Computed values

Q: What does r2SCAN+rVV10 give for the etch step *ReF + *F → ReF2(g) (the Re is an adatom, and takes F from the terrace) on Re(0001) at a terrace loading of 1.0 F/nm² (1.05 nm² cell) (remark: not checked against measurements)?
A: The surface reaction energy before product desorption is -0.02 eV.

Q: What does r2SCAN+rVV10 give for atomic Cl adsorbed on Cu(100), with half a layer of Cl in fourfold hollows (c(2×2)) (coverage 0.99 per nm²)?
A: The E_def(surface) is 1.42 eV, the interaction energy of the deformed adsorbate and surface is -3.13 eV, the dispersion component of the adsorption energy from the nonlocal correlation functional is -0.23 eV, the ZPE change on adsorption is 0.04 eV and the top harmonic vibrational wavenumber of the adsorbate is 278 cm⁻¹.